Simulation summary

At the r2SCAN meta-GGA level, LiSiBO4 in I-4 shows a D_calc of 2.77 g/cm³, an E_hull (compound itself excluded from the hull) of -8 meV atom⁻¹ and an E_coh of 6.17 eV/atom.
According to r2SCAN+rVV10, Ba2SbBr in R-3m has a formation energy from the elements of -1.79 eV/atom.